Calculations on rhombohedral Mg<sub>4</sub>Cd<sub>3</sub>S<sub>4</sub>Se<sub>3</sub> [R3m, No. 160] (+1.2% (11-20) biaxial strain) with PBEsol yield a lattice strain Δd/d<sub>0</sub> of the (11-20) planes of -1.151 %.